Calculated properties

transition-state theory on HSE06-D3(BJ)//r²SCAN+rVV10 predicts that the reaction [C6H4N3]* + MoCl5 → Cl* + [C6H4N3]MoCl4 at a full inhibitor layer of benzotriazole (bound by benzotriazole + NH2* → C6H4N3* + NH3; 3.4 per nm²) on amorphous Si<sub>3</sub>N<sub>4</sub> film surface with NH<sub>2</sub> and NH site densities of 4.3 and 4.3 nm⁻², respectively (in-plane cell area 1.16 nm², pressure of the gas 10 Pa) (remark: not checked against measurements; from a constrained structure, not a true saddle; its edge-sharing tetrahedra may be unusually reactive; one patch of a glass that a learned potential made; the slab has a lower form; with estimated vibrations) has an Arrhenius activation energy referenced to the adsorbed state at 400 °C of 1.28 eV, a log10 of the forward rate constant from the adsorbed state (s⁻¹) at 400 °C of 1.1, a log10(k<sub>rev</sub>/s⁻¹) at 400 °C of 6.5 and a log10 of the probability of reaction per gas-surface collision at 400 °C of -10.3. transition-state theory on r²SCAN+rVV10 predicts that the reaction MoCl5 → MoCl4* + Cl* at a full inhibitor layer of 1-hexyne (bound by BuCCH → C6H9* + ½ H2; 5.4 per nm²), less one molecule per cell, on clean (110) facet of W (in-plane cell area 1.48 nm², pressure of the gas 10 Pa) (remark: not checked against measurements; an unconfirmed saddle; other bonds change too; the adsorbed precursor is ionized, so this holds only at about one per cell; the inhibitors move aside, over an unknown barrier; the top may be a constrained point on the way into the layer; with estimated vibrations) has an Arrhenius activation energy referenced to the adsorbed state at 400 °C of 0.45 eV, a log10 of the prefactor of the reaction from the adsorbed state in s⁻¹ at 400 °C of 11.4, a log10 of the forward rate constant from the adsorbed state (s⁻¹) at 400 °C of 8.0 and a log10(r<sub>fwd</sub> / s⁻¹) per site at 400 °C, reverse reaction neglected of 3.8. transition-state theory on r²SCAN+rVV10 gives the reaction [C5H7O2]* + Mo(C6H6)2 → [C5H7O2]Mo(C6H6)* + C6H6 at a full inhibitor layer of acetylacetone (enol) (bound by Hacac + OH* → C5H7O2* + H2O; 3.6 per nm²) on amorphous Al2O3 with 7.2 OH per nm² (1.11 nm² cell, gas at 10 Pa) (remark: not checked against measurements; from a constrained structure, not a true saddle; one patch of a glass that a learned potential made; the slab has a lower form; the top may be a constrained point on the way into the layer; the true top may be higher; with estimated vibrations) an Arrhenius activation energy referenced to the adsorbed state at 250 °C of 1.95 eV, a log10 of the prefactor of the reaction from the adsorbed state in s⁻¹ at 250 °C of 13.5 and a log10 of the forward rate constant from the adsorbed state (s⁻¹) at 250 °C of -5.3. transition-state theory on optB88-vdW//r²SCAN+rVV10 predicts that the reaction O-H* + HfCp2Cl2 → O-Hf(C5H5)2Cl* + HCl (HfCp2Cl2 = dichlorobis(cyclopentadienyl)hafnium) at a full inhibitor layer of bis(dimethylamino)dimethylsilane (bound by SiMe2(NMe2)2 + H* → SiC4H12N* + C2H7N; 2.1 per nm²) on amorphous SiO2 with 4.1 OH per nm² (1.45 nm² cell, gas at 10 Pa) (remark: not checked against measurements; an unconfirmed saddle; one patch of a glass that a learned potential made; the slab has a lower form; with estimated vibrations) has an Arrhenius activation energy referenced to the adsorbed state at 250 °C of 1.74 eV, a log10 of the forward rate constant from the adsorbed state (s⁻¹) at 250 °C of -6.2, a log10(k<sub>rev</sub>/s⁻¹) at 250 °C of 11.2 and a log10 of the probability of reaction per gas-surface collision at 250 °C of -13.7. transition-state theory on optB88-vdW//r²SCAN+rVV10 predicts that the reaction HfCp(NMe2)3 → C11H22HfN3* + H* (by C-H scission; HfCp(NMe2)3 = (cyclopentadienyl)tris(dimethylamido)hafnium) at a full inhibitor layer of trichloro(propyl)silane (bound by Si(nPr)Cl3 → SiC3H7Cl* + 2 Cl*; 1.3 per nm²), less one molecule per cell, on clean (0001) facet of Ru (in-plane cell area 1.57 nm², pressure of the gas 10 Pa) (remark: not checked against measurements; the inhibitors move aside, over an unknown barrier; with estimated vibrations) has an Arrhenius activation energy referenced to the adsorbed state at 250 °C of 0.46 eV, a log10 of the forward rate constant from the adsorbed state (s⁻¹) at 250 °C of 8.7, a log10(k<sub>rev</sub>/s⁻¹) at 250 °C of 5.1 and a log10 of the probability of reaction per gas-surface collision at 250 °C of 0.0. transition-state theory on optB88-vdW//r²SCAN+rVV10 predicts that the reaction O-H* + MoO2Cl2 → O-MoO2Cl* + HCl at a full inhibitor layer of (dimethylamino)trimethylsilane (bound by SiMe3(NMe2) + H* → SiC3H9* + C2H7N; 2.5 per nm²) on a-HfO<sub>2</sub> (6.7 OH/nm²) (in-plane cell area 1.19 nm², pressure of the gas 10 Pa) (remark: not checked against measurements; an unconfirmed saddle; one patch of a glass that a learned potential made; with estimated vibrations) has an Arrhenius activation energy referenced to the adsorbed state at 400 °C of 0.81 eV, a log10 of the forward rate constant from the adsorbed state (s⁻¹) at 400 °C of 7.2 and a log10 of the probability of reaction per gas-surface collision at 400 °C of -2.8. transition-state theory on rev-vdW-DF2//r²SCAN+rVV10 predicts that the reaction O-H* + MoCl5 → O-MoCl4* + HCl on TiN(111) + 1 ML O (next-layer N sites) + 1/3 ML H (on O) (in-plane cell area 0.93 nm², pressure of the gas 10 Pa) (remark: this method missed its lab check on sticking probabilities; includes a rearrangement of the surface; the saddle may be that of another motion) has an Arrhenius activation energy referenced to the adsorbed state at 250 °C of 0.77 eV and a log10 of the forward rate constant from the adsorbed state (s⁻¹) at 250 °C of 6.7. transition-state theory on r²SCAN+rVV10 predicts that the reaction Ru(EtCp)2 → C14H17Ru* + H* (by C-H scission; Ru(EtCp)2 = bis(ethylcyclopentadienyl)ruthenium) at a full inhibitor layer of butanethiol (bound by BuSH → C4H9S* + ½ H2; 5.9 per nm²) on bare Mo(110) (1.54 nm² cell, gas at 10 Pa) (remark: not checked against measurements; from a constrained structure, not a true saddle; the inhibitors move aside, over an unknown barrier; with estimated vibrations) has an Arrhenius activation energy referenced to the adsorbed state at 250 °C of 4.33 eV, a log10 of the prefactor of the reaction from the adsorbed state in s⁻¹ at 250 °C of 12.9, a log10 of the forward rate constant from the adsorbed state (s⁻¹) at 250 °C of -28.8 and a log10 of the probability of reaction per gas-surface collision at 250 °C of -43.2. transition-state theory on rev-vdW-DF2//r²SCAN+rVV10 gives the reaction [C5H7O2]* + Hf(MeCp)2Me(OMe) → Me* + [C5H7O2]Hf(MeCp)2(OMe)* (Hf(MeCp)2Me(OMe) = methoxo(methyl)bis(methylcyclopentadienyl)hafnium) at a full inhibitor layer of acetylacetone (enol) (bound by Hacac → C5H7O2* + ½ H2; 2.7 per nm²) on clean (111) facet of Cu (in-plane cell area 1.48 nm², pressure of the gas 10 Pa) (remark: not checked against measurements; from a constrained structure, not a true saddle; the true top may be higher; with estimated vibrations) an Arrhenius activation energy referenced to the adsorbed state at 250 °C of 1.01 eV, a log10 of the forward rate constant from the adsorbed state (s⁻¹) at 250 °C of 1.8 and a log10 of the probability of reaction per gas-surface collision at 250 °C of -12.9.